AlEt3 adsorbed on bare Mo(110) (molecularly adsorbed at 0.89 per nm²) was studied in r2SCAN+rVV10 (remark: at best metastable, as a reacted form is lower in r2SCAN+rVV10), where its min. d(Al–Mo), adsorbate Al to surface Mo equals 2.69 angstrom, its min. d(C–Mo), adsorbate C to surface Mo equals 2.57 angstrom, its min. d(H–Mo), adsorbate H to surface Mo equals 2.08 angstrom, its maximum adsorption-induced Al–C bond length change equals 0.062 angstrom and its maximum adsorption-induced C–H bond length change equals 0.044 angstrom.
The reaction Mo(NtBu)2(NMe2)2 → Mo(NtBu)2(NMe2)* + NMe2* (Mo(NtBu)2(NMe2)2 = bis(tert-butylimido)bis(dimethylamido)molybdenum) at a full inhibitor layer of aniline (bound by aniline → C6H6N* + ½ H2; 2.0 per nm²), less one molecule per cell, on bare W(110) (1.48 nm² cell) was studied in r2SCAN+rVV10, where its reacting Mo···N separation at the transition state equals 2.44 angstrom, its reacting Mo···W separation at the transition state equals 2.85 angstrom and its reacting N···W separation at the transition state equals 3.11 angstrom.
the reaction IrF6(g) + B2H6(g) → Ir(s) + 2 BF3(g) + 3 H2(g) was studied in CCSD(T) with measured sublimation enthalpies, where its reaction enthalpy ΔH at T = 298 K equals -14.66 eV.
Within transition-state theory on optB88-vdW//r2SCAN+rVV10, the reaction O-H* + MoCl5 → O-MoCl4* + HCl at a full inhibitor layer of butanethiol (bound by BuSH + OH* → C4H9S* + H2O; 3.3 per nm²), less one molecule per cell, on amorphous HfO₂ with 6.7 OH/nm² (cell footprint 1.19 nm², gas pressure set to 10 Pa) (remark: not checked against measurements; one patch of a glass that a learned potential made; with estimated vibrations) is found to have a log10 γ (γ = reaction probability per collision) at 400 °C of 0.0.
Mg_{C} in 4H-silicon carbide in P6₃mc (4H polytype, Mg displaced from the quasi-cubic C site into a vacancy-interstitial-like configuration, q = +4) was studied in HSE06 (remark: from a small supercell, whose images affect the defect strongly; rough, as an atom is too loosely held to be harmonic), where its on-site spring constant k_min of magnesium in the most compliant direction equals 2.4 eV/Å², its intermediate principal on-site spring constant k_mid of magnesium equals 7.0 eV/Å² and its Mg self-force constant along the stiffest principal axis equals 17.8 eV/Å².
one C atom on free-standing graphene with a single C vacancy was studied in RPBE-D3(0) on r2SCAN+rVV10 geometries (remark: barely checked against measurements), where its adsorption energy at the most favorable site (isolated-atom reference, positive if exothermic) equals 14.99 eV.
Within r2SCAN, Au_{Hf} in ordered Hf₀.₅Zr₀.₅O₂ in Pc (polar orthorhombic, layer-by-layer Hf/Zr ordering on (001), defect charge -3) (remark: such values missed their lab check, which had only other elements) is found to have a Zr 3d binding energy shift relative to defect-free bulk in the initial-state approximation (single atom 3.3 Å from the defect centre) of -0.46 eV, a Zr 3d binding energy shift relative to defect-free bulk in the initial-state approximation (single atom 3.4 Å from the defect centre) of -0.57 eV, a Hf 4f binding energy shift relative to defect-free bulk in the initial-state approximation (single atom 3.4 Å from the defect centre) of -0.07 eV, a Hf 4f binding energy shift relative to defect-free bulk in the initial-state approximation (single atom 3.5 Å from the defect centre) of -0.56 eV, a Zr 3d binding energy shift relative to defect-free bulk in the initial-state approximation (single atom 3.6 Å from the defect centre) of -0.50 eV and a Zr 3d binding energy shift relative to defect-free bulk in the initial-state approximation (single atom 3.7 Å from the defect centre) of -0.71 eV.
The (B_{Mg}–B_{Mg}) defect complex in magnesium oxide (minimum-energy configuration at every charge state) was studied in HSE06 (remark: the supercell may bias an open shell's anisotropy; not checked against measurements), where its hydrostatic strain-induced shift in formation energy for charge state q = -1 at ΔV/V = -1.5%, with EF at the valence band maximum equals 166 meV, its hydrostatic strain-induced shift in formation energy for charge state q = -1 at ΔV/V = +1.5%, with EF at the valence band maximum equals -170 meV, its formation energy relative to the unstrained crystal at -2% biaxial strain in the (001) plane, most stable orientation, defect charge -1, Fermi energy at the valence band edge equals -193 meV, its formation energy relative to the unstrained crystal at +2% biaxial strain in the (001) plane, most stable orientation, defect charge -1, Fermi energy at the valence band edge equals -573 meV, its strain-induced shift in formation energy for the lowest-energy defect orientation, uniaxial stress along [110], -1% strain, q = -1, EF = E_VBM equals -156 meV and its strain-induced shift in formation energy for the lowest-energy defect orientation, uniaxial stress along [110], +1% strain, q = -1, EF = E_VBM equals -177 meV.
SrPt2As2 in P4/nmm (r2SCAN structure) was studied in LAK, where its product of bulk resistivity and electron mean free path for current along a, with constant mean free path equals 11.6 ×10⁻¹⁶ Ω m², its ρ₀λ product along c (constant mean free path approximation) equals 47.0 ×10⁻¹⁶ Ω m² and its ρ0λ from the directionally averaged conductivity in the constant-mean-free-path approximation equals 15.5 ×10⁻¹⁶ Ω m².
Within ωB97M-V without VV10//ωB97X-D3(BJ), gaseous IrCl (name: iridium monochloride) is found to have a dipole moment of 3.44 D.
Within r2SCAN, TiC in Fm-3m is found to have a bulk modulus from uniform scaling of the cell at fixed fractional coordinates of 262 GPa.
a W(110)/m-ZrO₂(001) (P21/c)/W(110) capacitor under short-circuit boundary conditions (8 cation planes thick, clamped to the polar phase's lattice, twofold axis a along the polar phase's long axis, bcc W strained to fit the film, abrupt single-domain model) was studied in r2SCAN+rVV10 (remark: not checked against measurements), where its out-of-plane E-field magnitude inside the film equals 0.0 MV/cm.
Within r2SCAN+rVV10//rev-vdW-DF2, the reaction Al(C2H5)2(EtCp)* → Al(C2H5)(EtCp)* + C2H5* on Al/Co-terminated CoAl(110) (remark: the same calculation in rev-vdW-DF2 missed its lab check; the slab's lower magnetic state isn't used) is found to have a forward barrier Ea,fwd, referenced to the adsorbed reactant of 0.03 eV and an ETS relative to the gas-phase reactant of -3.58 eV.
Within HISS, Fe_{Si} in low quartz (silica) (μ_tot(q = -1) = 5 μB, μ_tot(q = -2) = 4 μB) is found to have a ΔQ in the one-dimensional configuration coordinate diagram (-1/-2) of 2.29 amu^½ Å and a largest atomic displacement between the -1 and -2 charge states of 0.20 angstrom.
Au2 Sn1 Y2 in P4₂/mnm (at the r2SCAN equilibrium geometry) was studied in r2SCAN+SOC + Boltzmann transport with a constant mean free path (remark: the same calculation in r2SCAN missed its lab check; so anisotropic that a polycrystal's value can lie far from the mean), where its apparent carrier concentration from the magnitude of the mean Hall coefficient at 295 K equals 1.72 ×10²² cm⁻³ and its Hall mobility per nm of mean free path at 295 K equals 1.20 cm² V⁻¹ s⁻¹.
An O atom (bonded to 1 In and 2 Ga; 3.41 Å from the defect) at interstitial H (charge +1; as a hydroxyl; nearest metals Ga at 2.4 Å, In at 2.5 Å, Ga at 2.7 Å, Ga at 2.8 Å and In at 3.2 Å) in amorphous InGaZnO_x (In/Ga/Zn molar ratio 2/2/1) was studied in HSE06 on r2SCAN geometries (remark: such values missed their lab check; a learned potential made the glass; the sign means little, as η is near 1), where its C_Q (e²qQ/h) of ¹⁷O equals 4.23 MHz.
Within transition-state theory on rev-vdW-DF2//r2SCAN+rVV10, dichlorobis(cyclopentadienyl)hafnium adsorbed on a full inhibitor layer of (dimethylamino)trimethylsilane (bound by SiMe3(NMe2) → SiC5H14N* + ½ H2; 1.9 per nm²) on bare Ru(0001) surface (cell footprint 1.57 nm², gas pressure set to 10 Pa) (remark: not checked against measurements; with estimated vibrations) is found to have a log10(θ) at adsorption-desorption equilibrium for the intact molecule, 250 °C, reactions ignored of -9.9.
Within r2SCAN on HSE06 geometries, Auᵢ in β-silicon nitride in P6₃/m (Q = -2, S = 1/2, point group ~Cs) (remark: this charge is never the stable one) is found to have a combined contribution of all gold atoms to the net spin magnetisation of 0.08 electrons, a combined contribution of all nitrogen atoms to the net spin magnetisation of 0.37 electrons and a combined contribution of all silicon atoms to the net spin magnetisation of 0.55 electrons.
Within ωB97M-V//ωB97X-D3(BJ), the gas-phase dissociation Mn(allyl)2 → Mn(allyl) + allyl (remark: not checked against measurements; a ground state's spin is unsure) is found to have a ΔE_diss(0 K) of 2.23 eV.
Within r2SCAN, Mn_{Zn} in indium gallium zinc oxide in R3m is found to have a local magnetic moment on the Mn atom in charge state +1, within its PAW sphere of 3.67 μB and a local magnetic moment on the Mn atom in charge state 0, within its PAW sphere of 4.46 μB.
the gas-phase ion-pair formation e⁻ + Si(tBu)Cl2 → Si(tBu)Cl⁺ + Cl⁻ + e⁻ was studied in PBE0-D3(BJ)//ωB97X-D3(BJ) (remark: not checked against measurements), where its thermodynamic threshold (T = 0 K) equals 7.90 eV.
The reaction thiophene → C4H3S* + H* (by C-H scission, on the surface's metal atoms) on clean TiN (100) facet (cell footprint 1.16 nm²) was studied in optB88-vdW//r2SCAN+rVV10 (remark: not checked against measurements), where its reaction energy to the adsorbed products, relative to the separated reactants equals -0.17 eV.
Within ωB97X-D3(BJ), gaseous MoHCl2 (name: dichlorohydridomolybdenum) is found to have a Mo partial atomic charge (Hirshfeld) of 0.54 e, a H partial atomic charge (Hirshfeld) of -0.12 e, a partial charge per Cl atom (Hirshfeld) of -0.21 e, a Hirshfeld Nα − Nβ for the Mo atom of 2.77, a Hirshfeld Nα − Nβ for the H atom of 0.01 and a Hirshfeld spin population on each Cl atom of 0.11.
A C atom (in a molecule with no bond to the surface; bonded to H, O and 2 C) of intact adsorbed iPrOH on Si(100)-(2×1), with one OH and one H on each dimer, and every OH on the same side of the row (coverage 0.85 per nm²) was studied in r2SCAN ΔSCF on r2SCAN+rVV10 geometries (remark: not checked against measurements), where its core-level C 1s binding-energy shift (relative to C bonded to H, O and 2 C in gaseous iPrOH) equals -1.31 eV, its initial-state part of the C 1s shift (relative to C bonded to H, O and 2 C in gaseous iPrOH) equals 0.10 eV and its final-state (screening) part of the C 1s shift (relative to C bonded to H, O and 2 C in gaseous iPrOH) equals -1.41 eV.